Calculated properties

With r2SCAN+rVV10//rev-vdW-DF2, we obtain for the reaction ScCl3(g) + 7/2 Si2Cl6(g) → ScSi(s) + 6 SiCl4(g) (remark: this method missed its lab check, putting depositions too far uphill) an electronic reaction energy of -0.16 eV, a reaction free energy with each gas at 1 bar (200 °C) of -0.68 eV, a reaction free energy with each gas at 1 bar (300 °C) of -0.77 eV and a reaction free energy with each gas at 1 bar (400 °C) of -0.84 eV.
Calculations on a surface Si atom (bonded to H and 3 N; 0.2 Å below the adsorbate-free surface's top heavy atom; one of 2 alike) beside reacted GeH4 (split into GeH3 (on N and Si) and H (on Si)) on β-Si$_{3}$N$_{4}$ (0001) surface without adsorbates (coverage 0.67 per nm²) with PBEsol ΔSCF on r2SCAN+rVV10 geometries (remark: its lab check passed, but had no case like this; the surface is metastable, as it has a lower form; other products may be lower) yield a core-level Si 2p3/2 binding energy (from the vacuum level of the adsorbate-free surface, calibrated to one measured line) of 107.06 eV and a core-level Si 2p3/2 binding-energy shift (relative to the substrate's own line) of 0.33 eV.
Calculations on a surface Al atom (bonded to 6 Ni and 3 Al, and to Cl and W of the adsorbate; 0.1 Å above the adsorbate-free surface's top heavy atom) beside intact adsorbed WCl6 on clean (110)-oriented NiAl surface (coverage 1.08 per nm²) with r2SCAN ΔSCF on r2SCAN+rVV10 geometries (remark: its lab check passed, but had no case like this; partly dissociated, with a bond stretched by over 18%; may be in another magnetic state; at best metastable, as a reacted form is lower) yield a core-level Al 2p3/2 binding-energy shift (relative to the substrate's own line) of 0.39 eV, an initial-state part of the Al 2p3/2 shift (relative to the substrate's own line) of 0.45 eV and a final-state (screening) part of the Al 2p3/2 shift (relative to the substrate's own line) of -0.06 eV.
With ωB97X-D3(BJ), we obtain for the pre-reaction complex of the gas-phase protolysis InCl$_{3}$ + (CH$_{3}$)$_{3}$CNH$_{2}$ → In((CH$_{3}$)$_{3}$CNH)Cl$_{2}$ + HCl (singlet) a H-Cl distance (bond that the reaction forms) of 3.03 Å and a H-Cl Mayer bond order (bond that the reaction forms) of 0.00.
With r2SCAN+rVV10, we obtain for the reaction Si2Cl6 → SiCl3* + SiCl3* (dissociative adsorption; SiCl3 = trichlorosilyl) on bare (101) surface of anatase TiO$_{2}$ (1.16 nm² cell) a Hirshfeld charge of the reacting O atom (at the transition state) of -0.40 e and a change in the cell's outward dipole (with the products adsorbed, from the surface before the step) of -0.40 e Å.
With PBEsol (partly with r2SCAN force constants) + T-matrix and Boltzmann transport, we obtain for the point defect $\mathrm{Mn_{Si}}$ in 4H-silicon carbide (4H polytype, quasi-cubic (k) Si site, charge -1, 4 unpaired electrons, no free-carrier scattering, 1e20 defects/cm³, averaged over directions) (remark: the same calculation in r2SCAN missed its lab check on dopants that give free carriers; the defect's scattering is probably a little low; leaves out scattering by the defect's spin or reorientation; rough, as its electronic state depends on the k-points; rough, as an atom is too loosely held to be harmonic; sensitive to a small gap between the defect's levels) a lattice thermal conductivity at 200 K of 97.9 W/(m K), a lattice thermal conductivity at 400 K of 74.3 W/(m K) and a lattice thermal conductivity at 600 K of 59.9 W/(m K).
With optB88-vdW//rev-vdW-DF2, we obtain for the reaction Zr(CH3)2Cp2* → Zr(CH3)2(Cp)* + (Cp)* on Al-terminated D023-ZrAl3(110) (remark: this method puts whole depositions too far uphill) a reaction energy (each species adsorbed separately) of -0.67 eV.
With TASK, we obtain for defect complex of C_O and H near the interface of amorphous SiO$_{2}$ on amorphous InGaZnO$_{4}$ (1.7 Å into the amorphous InGaZnO4 from interface 1) (remark: one site in one model; shallow levels aren't counted; the passivant doesn't stay bonded at the defect; a nearby site is lower; a lower state of another sort isn't counted; includes a wider rearrangement of the stack; its depth differs with its charge) a stable charge with the Fermi level at the VBM of amorphous InGaZnO4 of 7 e and a stable charge with the Fermi level at the CBM of amorphous InGaZnO4 of -1 e.